Calculations on an O atom (of a hydroxyl; neighbours Ga at 1.85 Å (which has 5 O), Ga at 2.04 Å (5 O); H at 0.982 Å; 0.98 Å from the defect) at interstitial H (charge +1; as a hydroxyl; nearest metals Zn at 2.4 Å, Ga at 2.4 Å, Ga at 2.5 Å, Ga at 2.5 Å and Zn at 2.6 Å) in amorphous In-Ga-Zn-O (In:Ga:Zn = 1:3:6) (1 eV broadening, energy scale calibrated to ZnO's measured peak) with r2SCAN with a full core hole (remark: not checked against measurements; a learned potential made the glass; includes a lasting rearrangement of the glass) yield an oxygen K-shell absorption cross-section σ at the spectrum's only peak of 1.51 Mb. With RPBE//rev-vdW-DF2, we obtain for an adlayer of CH3C on Al-terminated Al3Ta(110) (1.4 nm² cell) (remark: not checked against measurements; the surface itself rearranges; lies above a mixture of thinner and denser layers in rev-vdW-DF2) an adsorbate formation energy averaged over the layer, 8.6 nm⁻², with chemical potentials set by CH4(g) and H2(g) of 3.42 eV. With HSE06, we obtain for wurtzite AlN with 33.3% Mg and 16.7% V on the cation sublattice (stress-free, one quasi-random Al24Mg16V8N48 cell, single domain) (remark: not checked against measurements; functionals disagree widely) a piezoelectric coefficient e33 of 2.06 C/m². With LDA, we obtain for zinc blende AlN co-doped with 8.33% Ca and 8.33% Ti on the cation sites (stress-free, one quasi-random Al40Ca4Ti4N48 cell) (remark: not checked against measurements) an a lattice parameter of 4.423 angstrom.